DFT (PBEsol) run on (0001) hexagonal La₂O₃ surface [P3̄m1], 18.1 Å film finished: average nearest-neighbor distance = 2.414 Å, z_max − z_min of the slab's atomic positions = 16.23 Å, min. internuclear distance = 2.334 Å
rev-vdW-DF2 run on MoSeTe [P6̄m2], neutral Te(Mo) defect (next to 6 Se), 24-atom cell, from the pure elements finished: E_f = 4.44 eV